Computed values

harmonic transition-state theory on optB88-vdW//rev-vdW-DF2 predicts that the reaction Ru(EtCp)(dmpd)* + H* → Ru(EtCp)* + Hdmpd* on Ru(10-11) (Hdmpd: 2,4-dimethyl-1,3-pentadiene, dmpd: 2,4-dimethylpentadienyl) (remark: the same calculation in rev-vdW-DF2 missed its lab check on barriers; the path may rise further; only an estimate, as no saddle converged) has a log10 of the forward rate coefficient in s⁻¹ per surface site at 200 °C, for unit coverages of the reactants of 3.5, a log10 of the forward rate coefficient in s⁻¹ per surface site at 300 °C, for unit coverages of the reactants of 5.1, a log10 of the forward rate coefficient in s⁻¹ per surface site at 400 °C, for unit coverages of the reactants of 6.2 and a log10 of the reverse rate coefficient in s⁻¹ per surface site at 300 °C, for unit coverages of the reacting species of -19.8.
harmonic transition-state theory on r2SCAN+rVV10//rev-vdW-DF2 gives the reaction Mo(CH2CHCH2)Cp(CO)2* → Mo(cyclo[CCHCHCHCH])(CH2CHCH2)(CO)2* + H* on Mo(110) precovered with 2.9 CH2CHCH2 per nm² (supercell area of 1.75 nm²) (remark: the same calculation in rev-vdW-DF2 missed its lab check on clean surfaces' barriers; the layer rearranges into a higher form than its reference, and a lower one may exist; an adsorbed state may be short-lived; the search may have missed a lower arrangement of the layer; may be too fast, as any rise to the separated fragments isn't counted) a log10 of the forward rate constant in s⁻¹ at 200 °C of 0.6, a log10 of the forward rate constant in s⁻¹ at 300 °C of 2.6 and a log10 of the forward rate constant in s⁻¹ at 400 °C of 4.0.